SrIn2Ga (Amm2) was studied in DFT (r2SCAN), where its mean Bader effective charge Q_B of Sr equals 1.33 e, its mean Bader effective charge Q_B of In equals -0.41 e and its mean Bader effective charge Q_B of Ga equals -0.51 e.